Simulation summary

SrCaPdO3 (space group C2/m); r²SCAN + spin-orbit coupling; hole-band spin splitting: 0.00 meV; valence-band spin-splitting coefficient α: 0.00 eV Å; spin-splitting energy ΔE (CB): 0.00 meV; conduction-band spin-splitting coefficient α: 0.00 eV Å
Cs3La(AsO4)2 (space group P-3m1); r²SCAN + spin-orbit coupling; hole-band spin splitting: 0.00 meV; valence-band spin-splitting coefficient α: 0.00 eV Å; spin-splitting energy ΔE (CB): 0.00 meV; conduction-band spin-splitting coefficient α: 0.00 eV Å
monoclinic double perovskite Sr2CaMoO6; r²SCAN + spin-orbit coupling; hole-band spin splitting: 0.00 meV; valence-band spin-splitting coefficient α: 0.00 eV Å; spin-splitting energy ΔE (CB): 0.00 meV; conduction-band spin-splitting coefficient α: 0.00 eV Å
MgSnMoO6 (space group P42nm); r²SCAN + spin-orbit coupling; hole-band spin splitting: 0.00 meV; spin-splitting energy ΔE (CB): 0.00 meV
LiZnP3O9 (space group P212121); r²SCAN + spin-orbit coupling; hole-band spin splitting: 3 meV; spin-splitting energy ΔE (CB): 0.00 meV
KNaBeH4 (space group P63); r²SCAN + spin-orbit coupling; hole-band spin splitting: 0.00 meV; spin-splitting energy ΔE (CB): 0.00 meV
BaZnO2 (space group Pnma); r²SCAN + spin-orbit coupling; hole-band spin splitting: 0.00 meV; valence-band spin-splitting coefficient α: 0.00 eV Å; spin-splitting energy ΔE (CB): 0.00 meV; conduction-band spin-splitting coefficient α: 0.00 eV Å
Ba2BiSbO6 (space group Fm-3m); r²SCAN + spin-orbit coupling; hole-band spin splitting: 0.00 meV; valence-band spin-splitting coefficient α: 0.00 eV Å; spin-splitting energy ΔE (CB): 0.00 meV; conduction-band spin-splitting coefficient α: 0.00 eV Å
C14H12BBrN2O2 (space group C2/m); r²SCAN + spin-orbit coupling; hole-band spin splitting: 0.00 meV; valence-band spin-splitting coefficient α: 0.00 eV Å; spin-splitting energy ΔE (CB): 0.00 meV; conduction-band spin-splitting coefficient α: 0.00 eV Å
Rb2CeW3O12 (space group R-3m); r²SCAN + spin-orbit coupling; hole-band spin splitting: 0.00 meV; valence-band spin-splitting coefficient α: 0.00 eV Å; spin-splitting energy ΔE (CB): 0.00 meV; conduction-band spin-splitting coefficient α: 0.00 eV Å
C2H5N2Cl (space group Cmc21); r²SCAN + spin-orbit coupling; hole-band spin splitting: 2 meV; spin-splitting energy ΔE (CB): 1 meV
Cs2NaAlBi2 (space group Ibam); r²SCAN + spin-orbit coupling; hole-band spin splitting: 0.00 meV; valence-band spin-splitting coefficient α: 0.00 eV Å; spin-splitting energy ΔE (CB): 0.00 meV; conduction-band spin-splitting coefficient α: 0.00 eV Å
C3F4 (space group Pbcn); r²SCAN + spin-orbit coupling; hole-band spin splitting: 0.00 meV; valence-band spin-splitting coefficient α: 0.00 eV Å; spin-splitting energy ΔE (CB): 0.00 meV; conduction-band spin-splitting coefficient α: 0.00 eV Å
Ca2SnSe3 (space group Immm); r²SCAN + spin-orbit coupling; hole-band spin splitting: 0.00 meV; valence-band spin-splitting coefficient α: 0.00 eV Å; spin-splitting energy ΔE (CB): 0.00 meV; conduction-band spin-splitting coefficient α: 0.00 eV Å
bradleyite (Na3Mg(CO3)(PO4)); r²SCAN + spin-orbit coupling; hole-band spin splitting: 0.00 meV; valence-band spin-splitting coefficient α: 0.00 eV Å; spin-splitting energy ΔE (CB): 0.00 meV; conduction-band spin-splitting coefficient α: 0.00 eV Å
Ca3P4O13 (space group C2/c); r²SCAN + spin-orbit coupling; hole-band spin splitting: 0.00 meV; valence-band spin-splitting coefficient α: 0.00 eV Å; spin-splitting energy ΔE (CB): 0.00 meV; conduction-band spin-splitting coefficient α: 0.00 eV Å